r²SCAN run on SrZn₃Ga (No. 107) finished: a-axis lattice constant = 4.350 Å, cell parameter along the c axis = 10.61 Å, mass density = 5.848 g/cm^3, mean nearest-neighbour distance = 2.719 Å
r²SCAN run on skutterudite LaRu₄Sb₁₂, under uniaxial strain of -0.75% in the [001] direction finished: mass density = 8.219 g/cm^3, mean nearest-neighbour distance = 2.672 Å, shortest La nearest-neighbour distance = 3.486 Å, maximum first-shell bond length around lanthanum = 3.518 Å, mean transverse normal strain = 0.153 %